* parallel bilayer of CdI2-type ZnCl2 on H-MoTe2 midway between AbA BcA and AbA CaB stacking, sites labeled bottom to top, uppercase for anions and lowercase for cations, strained to the same lattice parameter: r²SCAN+rVV10 (remark: not checked against measurements) energy relative to AbA BcA stacking 14.44 meV per unit cell, interlayer spacing between the facing atomic planes 3.540 Å, electrostatic potential step (vacuum above minus below) 121.1 mV